With r²SCAN+rVV10, we obtain for SiH3(NiPr2) on clean monoclinic ZrO2(-111) (0.75 intact molecules per nm²) (remark: not checked against measurements) an E_slab+ads − E_slab − E_ads,free of -1.26 eV.

With r²SCAN-D4//PBE0-D3(BJ), we obtain for the gas-phase reaction BH3 + HF → BH2F + H2 a reaction enthalpy at 298 K of -143.2 kJ/mol.

Calculations on an N atom (bonded to 3 Si at 1.65 to 1.76 Å; 3.0 Å from the defect's centre; 5.5 Å into the amorphous Si3N4 from the interface at the metal face (0001) of Al0.25Ga0.75N) at an N vacancy (charge +1; 3.4 Å into the amorphous Si3N4 from the interface at the metal face (0001) of Al0.25Ga0.75N) in a stack of slab of Al0.25Ga0.75N with Si3N4-covered polar faces with PBEsol ΔSCF on HSE06 geometries (remark: atoms' shifts narrowly missed their lab check; one small model of the interface; includes this model's interface dipole) yield a N 1s binding energy shift referenced to the average in the interior of defect-free Al0.25Ga0.75N of 0.44 eV, a ΔE_init(N 1s) relative to the mean binding energy inside defect-free Al0.25Ga0.75N of -0.23 eV and a final-state contribution to the N 1s binding-energy shift relative to the mean line inside defect-free Al0.25Ga0.75N of 0.67 eV.

With HSE06//r²SCAN+rVV10, we obtain for diamond (100) surface, initially bare with (2×1) symmetric dimers, with 23.7 × 10¹⁴ F atoms/cm² adsorbed (A = 1.01 nm² per surface cell) (remark: a rebuilt layer, which a real surface needn't reach; r2SCAN+rVV10 missed its lab check on level shifts; r2SCAN+rVV10's magnetism here may be an artefact) a slab VBM vs. vacuum of -9.34 eV and a conduction band edge position of the slab vs. vacuum of -5.17 eV.

Calculations on an O atom (bonded to 1 In and 2 Ga; 3.29 Å from the defect) at interstitial H (charge -1; as H on metal; nearest metals In at 1.8 Å, In at 2.1 Å, Zn at 2.6 Å, Ga at 3.1 Å and In at 3.2 Å) in a-InGaZnO (In:Ga:Zn = 3:1:2) with HSE06 on r²SCAN geometries (remark: such values missed their lab check; a learned potential made the glass; usually not the lowest form at this charge) yield a ¹⁷O quadrupole coupling C_Q (eQV_zz/h) of 5.74 MHz.

With GGA-PBEsol, we obtain for monoclinic (P21/c) Hf0.5Zr0.5O2 (clamped to the polar phase's (101) plane at +2% biaxial strain, in its own lowest orientation, one quasi-random Hf16Zr16O64 cell) (remark: not checked against measurements) a mean static dielectric constant at fixed strain of 19.7, a static permittivity normal to the film (at fixed strain, with its long axis at about 45° to the film's normal, its twofold axis in the film's plane and the normal within its obtuse angle) of 21.6, an orientationally averaged ε∞ of 5.29, a lowest eigenvalue of the clamped static dielectric tensor of 17.0, a middle eigenvalue of the static dielectric tensor at fixed strain of 19.6 and a greatest principal value of the static relative permittivity tensor at zero strain change of 22.4.

Calculations on an O atom (bonded to 2 Ga; 3.78 Å from the defect) at an O vacancy (charge 0; the missing O was bonded to 2 In, 1 Ga and 1 Zn; nearest metals Zn at 1.7 Å, Ga at 1.7 Å, In at 2.6 Å, In at 3.0 Å and In at 3.7 Å) in a-InGaZnO (In:Ga:Zn = 3:2:1) with LAK on r²SCAN geometries (remark: such values missed their lab check; a learned potential made the glass) yield a ¹⁷O quadrupole coupling C_Q (eQV_zz/h) of 4.79 MHz.

Calculations on the reaction Ga* + 3 F* + 2 CH3COOH(g) → Ga vacancy + GaF(CH3COO)2(g) + 2 HF(g) at a top Ga atom (originally bonded to 3 F and 2 O) on β-Ga2O3(010) slab with a fluorinated surface holding 11.6 F per nm² (A = 1.37 nm² per surface cell) with rev-vdW-DF2//r²SCAN+rVV10 (remark: r2SCAN+rVV10 missed its lab check on which materials etch; the surface is metastable, as it has a lower form) yield an energy of the overall reaction per atom removed of 3.37 eV.